First-principles data

Within GGA-PBEsol, the Ag2SnSe3(010) surface [Fdd2, no. 43] (12.8 Å slab) is found to have a surface energy of 0.33 J/m².
the YZr2Ga(110) surface [Cmcm, no. 63] (4.2 Å slab) was studied in HSE, where its work function equals 2.87 eV.
Sn substituting for P (next to 3 Ga and 1 In) in In4Ga4P3As5 [P3m1] (1 in 9) was studied in LDA (remark: doubtful: it includes the strain energy of another functional's geometry), where its substitution energy equals 1.13 eV.
Within r2SCAN+rVV10, a 2D sheet of GeAs2Te4 [R-3m, no. 166] (layer count 2) is found to have an ionization potential of 4.81 eV.
Within rVV10, a 2D sheet of neptunyl(VI) fluoride (NpO2F2) [R-3m, no. 166] (1L) is found to have a cleavage energy of 0.24 J/m².
Within r2SCAN+SOC, the CsCl-type thorium monoantimonide(110) surface (8.1 Å slab) (remark: doubtful: it includes the strain energy of another functional's geometry) is found to have a surface energy of 0.78 J/m².
NiPt3TiSi3 [Cmm2] was studied in SOGGA (remark: doubtful: it includes the strain energy of another functional's geometry), where its energy of formation equals -0.65 eV per atom.
the RhSb(001) surface [Pnma, no. 62] (9.5 Å slab) was studied in HSE, where its calculated band gap equals 0.00 eV.
Within vdW-DF3-opt1, Sr substituting for Ba in BaIn4Ga3 [P4/mmm] (1 in 4) (remark: doubtful: it includes the strain energy of another functional's geometry) is found to have a substitution energy of 0.49 eV.
A neutral C interstitial in Ca2PtPd3Al4 [P-4m2] (30-atom cell, from the pure elements) was studied in MACE-MPA-0 (machine-learned potential), where its defect formation energy equals 2.30 eV.
CoNi2Cu5 [R3m, no. 160] was studied in r2SCAN+rVV10, where its density of states within about 0.2 eV of the Fermi level equals 0.568 states/eV per atom, its spin polarisation near the Fermi level equals -43.40 % and its largest spin moment on one atom equals 1.986 μB.
Within LDA, LiAg3Lu4Te8 [P-3m1, no. 164] (remark: doubtful: it includes the strain energy of another functional's geometry) is found to have an energy of mixing from LiLuTe2 and AgLuTe2 in the P-3m1 structure of -8.970 meV/atom.